Computed values

At the r2SCAN+U level, CuOs3O8 [Cmmm] shows a bulk modulus of 239 GPa.
At the r2SCAN+rVV10 level, Y(OH)2Cl [#11] shows a volume per atom of 11.6 Å³/atom.
At the r2SCAN level, WMn5Al2 [P4/mmm] shows a crystallographic density Dx of 7.52 g/cm3, a signed distance to the hull of all other phases (positive above) of 38 meV per atom, a crystal binding energy relative to isolated atoms of 4.06 eV atom⁻¹ and a DOS at the Fermi level of 0.54 per eV per atom.
According to r2SCAN+rVV10, hafnium zinc phosphide (HfZnP) [#166] has a magnetic moment of 0.00 μB/atom.
At the r2SCAN+rVV10 level, BiSbSe4 [#166] shows a volume per atom of 27.1 Å³/atom.
At the r2SCAN level, intermetallic Ir2MnSn [#123] shows a largest local moment of 3.92 μB, a saturation magnetization of 0.00 T, an absolute value of the spin polarization at EF of 0.00 % and an energy advantage of parallel spin alignment over the best alternative arrangement of -95 meV per magnetic atom.
At the HSEsol level, sodium aluminum germanide (NaAlGe) [#62] shows a computed Eg of 0.43 eV.
At the r2SCAN level, Sc11TiCo7B16 [P6/mmm] shows a ΔHf of -0.64 eV atom⁻¹.
At the r2SCAN level, intermetallic TaMnRu2 [#225] shows a magnetic moment of 0.00 μB/atom.
According to r2SCAN, Zr2CrMn2Pd13 [P-62m] has a bulk modulus of 167 GPa.
According to r2SCAN, Ca2SiO4 [#33] has a shear elastic modulus of 45 GPa and a Young's modulus (Y) of 116 GPa. In experiments on Ca2SiO4 (phase not stated), the Young's modulus is 140 GPa.
According to r2SCAN+U, by a search for non-collinear orders, manganese titanium oxide (Mn3TiO6) [#157] has a total magnetization from a noncollinear calculation of 1.81 μB per formula unit.